## CaTl$_2$KCl$_5$ (Cmc2$_1$)
r2SCAN+rVV10 results
mean atomic volume: 30.9 Å^3/atom

## PuBr$_2$F (P6$_3$/mmc)
HSE06 hybrid DFT results
theoretical energy gap: 3.22 eV

## Zn$_2$Ba$_2$As$_3$ (C2/m)
r2SCAN+rVV10 results
effective mass of electrons: 0.43 m0

## AlCo$_6$Y$_{12}$ (Im$\bar{3}$)
r2SCAN meta-GGA results
magnetic moment on the yttrium atom: -0.13 Bohr magnetons
magnetic moment on the cobalt atom: 1.04 Bohr magnetons

## Co$_3$MgP$_2$ (C2/m)
r2SCAN meta-GGA results
CIELAB lightness: 76
CIELAB a*: 2
yellowness (b*): 3
C*: 3

## C$_7$H$_9$FN$_2$O$_2$ (P$\bar{1}$)
r2SCAN+rVV10 shifted to the HSE06 gap results
long-wavelength index of refraction: 1.68
optical dielectric constant: 2.83
refractive index at a wavelength of 589 nm: 1.72
birefringence Δn at long wavelengths: 0.355
birefringence Δn at 589 nm: 0.404
V-number: 26

## GaRhMnTa (F$\bar{4}$3m)
r2SCAN meta-GGA results
electron occupation of the 4s subshell per gallium atom: 1.1
centre of gravity of the occupied Ga 4s states with respect to the top of the valence band: -8.05 eV
electron occupation of the 4p subshell per gallium atom: 2.5
centre of gravity of the occupied Ga 4p states with respect to the top of the valence band: -4.13 eV

## Ga$_2$VTa$_2$ (P4/mbm)
r2SCAN meta-GGA results
real permittivity ε′ at 633 nm: 4.7
imaginary part of the relative permittivity at 633 nm: 19

## Au$_8$Cu$_2$Mg (C2/m)
r2SCAN meta-GGA results
NN Cu–Au separation: 2.69 angstrom
NN Mg–Au separation: 2.78 angstrom

## Pd$_2$RhSb$_6$ (P$\bar{3}$1m)
r2SCAN meta-GGA results
mean atomic volume: 23.5 Å^3/atom

## TiMgRbBr$_6$ (C2/c)
r2SCAN+U+rVV10 results
principal component of the electric field gradient at the rubidium site: -2.61 ×10²¹ V/m²
EFG asymmetry parameter η at the Rb site: 0.15
Rb quadrupolar coupling constant C$_Q$ (absolute value): 8.42 MHz
highest nuclear quadrupole resonance frequency of rubidium: 4.22 MHz
principal component of the electric field gradient at the magnesium site: 0.107 ×10²¹ V/m²
EFG asymmetry parameter η at the Mg site: 0.79

## Y$_3$CeNa$_4$S$_8$ (R$\bar{3}$m)
r2SCAN meta-GGA results
NN Y–S separation: 2.76 angstrom
NN Ce–S separation: 2.83 angstrom
NN Na–S separation: 2.88 angstrom